Computed values

orthorhombic strontium stannate (Pnma, no. 62) by HSE → net magnetic moment 0.00 μB/atom
Ti5FeCo6 (Immm) by r²SCAN → net magnetic moment 0.76 μB/atom
TmRu2Ge2 (I4/mmm, no. 139) by r²SCAN (remark: 4f moments left out) → net magnetic moment 0.00 μB/atom
Ca2HoTaO6 (P21/c, no. 14) by r2SCANh (remark: 4f moments left out) → net magnetic moment 0.00 μB/atom
HfNi4As2 (P42/mnm, no. 136) by r²SCAN → net magnetic moment 0.00 μB/atom
Li4CrCl6F (F-43m, no. 216) by r2SCAN+U → net magnetic moment 0.00 μB/atom
KCuS (Pnma, no. 62) by r2SCANh → net magnetic moment 0.00 μB/atom
MgPo (magnesium polonide) (F-43m, no. 216) by r2SCAN+rVV10 → net magnetic moment 0.00 μB/atom